DFT results

NaSc3Bi2Te2 [R-3m] was studied in GGA-PBEsol, where its phonon-limited resistivity at 300 K along the best direction equals 31.87 μΩ cm, its ratio of the highest to the lowest resistivity by direction equals 5.72, its phonon-limited resistivity at 77 K by Ziman's formula equals 7.04 μΩ cm, its rise of the phonon-limited resistivity with temperature at 300 K equals 0.36 % per K, its Drude lifetime of the electrons at 300 K equals 26.8 fs and its plasma energy in PBEsol equals 2.04 eV. Within GGA-PBEsol, MgAl2Si2 [P-3m1] is found to have a phonon-limited resistivity at 300 K along the best direction of 45.18 μΩ cm, a ratio of the highest to the lowest resistivity by direction of 1.06, a phonon-limited resistivity at 77 K by Ziman's formula of 7.25 μΩ cm, a rise of the phonon-limited resistivity with temperature at 300 K of 0.37 % per K, a Drude lifetime of the electrons at 300 K of 12.2 fs and a plasma energy in PBEsol of 2.96 eV. Within GGA-PBEsol, SrHgSn [P63mc] is found to have a phonon-limited resistivity at 300 K along the best direction of 56.52 μΩ cm, a ratio of the highest to the lowest resistivity by direction of 1.83, a phonon-limited resistivity at 77 K by Ziman's formula of 14.51 μΩ cm, a rise of the phonon-limited resistivity with temperature at 300 K of 0.342 % per K, a Drude lifetime of the electrons at 300 K of 26.8 fs and a plasma energy in PBEsol of 1.66 eV. Within GGA-PBEsol, B2 OsSi is found to have a phonon-limited resistivity at 300 K along the best direction of 4.23 μΩ cm, a ratio of the highest to the lowest resistivity by direction of 1.00, a phonon-limited resistivity at 77 K by Ziman's formula of 0.68 μΩ cm, a rise of the phonon-limited resistivity with temperature at 300 K of 0.37 % per K, a Drude lifetime of the electrons at 300 K of 30.1 fs and a plasma energy in PBEsol of 6.20 eV. Mn2BiSb [P-6m2] was studied in GGA-PBEsol, where its phonon-limited resistivity at 300 K along the best direction equals 15.84 μΩ cm, its mean spin polarisation of a current that phonons alone scatter equals 63 %, its size of the mean spin polarisation of a current that phonons alone scatter equals 63 % and its largest spin polarisation along any direction of a current that phonons alone scatter equals 84 %. Within GGA-PBEsol, ScNi2Ga [Fm-3m] is found to have a phonon-limited resistivity at 300 K along the best direction of 18.86 μΩ cm, a ratio of the highest to the lowest resistivity by direction of 1.00 and a resistivity at 300 K of a square wire 8 nm wide of 24.9 μΩ cm. Within GGA-PBEsol, Li2IrPd [R-3m] is found to have a phonon-limited resistivity at 300 K along the best direction of 4.96 μΩ cm, a ratio of the highest to the lowest resistivity by direction of 49.78, a phonon-limited resistivity at 77 K by Ziman's formula of 1.28 μΩ cm, a rise of the phonon-limited resistivity with temperature at 300 K of 0.358 % per K, a Drude lifetime of the electrons at 300 K of 16.1 fs and a plasma energy in PBEsol of 6.43 eV. Within GGA-PBEsol, AuCdSn [F-43m] is found to have a phonon-limited resistivity at 300 K along the best direction of 8.14 μΩ cm, a ratio of the highest to the lowest resistivity by direction of 1.00, a phonon-limited resistivity at 77 K by Ziman's formula of 1.70 μΩ cm, a rise of the phonon-limited resistivity with temperature at 300 K of 0.34 % per K, a Drude lifetime of the electrons at 300 K of 13.3 fs and a plasma energy in PBEsol of 6.73 eV.